First-principles data

formula  space group  case  functional  remark  result
hexagonal RhCo  P6̄m2  -  PBEsol  -  magnetic moment per atom 1.20 μ_B/atom
rhombohedral ordered ScIn₀.₅Ga₀.₅O₃  R3  -  PBE  -  calculated Eg (direct) 3.353 eV
monoclinic Ta₃Ge₄Si₂  C2  under +0.75% shear between [010] and [001]  optB86b-vdW  -  N(E) within ~0.2 eV of EF 0.385 states/eV per atom
SnSiO4  P21  -  SCAN  doubtful  orientationally averaged effective hole mass (harmonic average) 4.629 m_e